{"compound": "cubic GaIn3Pt4Ta4", "space_group": "P-43m, no. 215", "system": "(1 1 0) surface", "method": "r2SCAN+rVV10", "WF [eV]": 4.41}
{"compound": "tetragonal Hg2Pd9Ca", "space_group": "I4/mmm, no. 139", "system": "(1 1 4) surface", "method": "r²SCAN", "specific surface energy [J m⁻²]": 1.23}
{"compound": "tetragonal CuAg2O4", "space_group": "I41/a, no. 88", "system": "(0 0 1) surface", "method": "r2SCAN+U+rVV10", "specific surface energy [J m⁻²]": 0.63}
{"compound": "monoclinic Bi3LuO6", "space_group": "P21/m, no. 11", "method": "r2SCAN+U", "bulk modulus [GPa]": 41}